Calculated properties

Calculations on V solute in TiSi2 in #70 (chemical-potential range limited by precipitation of the pure elements or by vacancies forming spontaneously, without other compounds as competing phases) with RPBE on r2SCAN geometries (remark: not checked against measurements) yield an equilibrium interstitial diffusion activation energy Q in the Ti-rich limit, measured from its lowest-energy site of 2.84 eV and an equilibrium interstitial diffusion activation energy Q in the Si-rich limit, measured from its lowest-energy site of 4.39 eV.

Calculations on CH3O on (CH3)3CN-precovered Mo(110) (2.9 (CH3)3CN/nm²) (surface cell area 1.75 nm²) with RPBE//rev-vdW-DF2 (remark: the same calculation in rev-vdW-DF2 missed its lab check on clean surfaces) yield a formation energy E_f with respect to gaseous CH4, H2O and H2 of 1.05 eV.

Calculations on the point defect Ag_Ti in antiferrodistortive SrTiO3 (spin-polarized, total moment 1 μB at charge state 0 and 2 μB at charge state -1) with DFT (r2SCAN) (remark: one charge is never the lowest (negative U); depends on the cell's size; may include a distortion of the host itself; this method missed its lab check) yield an acceptor ionization energy (0/1-) of 0.59 eV and a charge-state transition level (0/1-) under the CBM of 1.71 eV.

With r2SCAN+rVV10, we obtain for a Cl atom (bonded to Si, and to Hf of the surface) of intact adsorbed SiMe3Cl on a-HfO2 (6.7 F/nm²) (adsorbed at a surface density of 0.84 × 10¹⁴ per cm²) (remark: one small patch, and a learned potential made the glass; the surface is metastable, as it has a lower form) a r(Cl-Si) of 2.14 Å, a r(Cl_ads–Hf_surf) of 2.87 Å and a vertical offset Δz from the highest non-H atom of the pre-adsorption surface of -1.1 Å.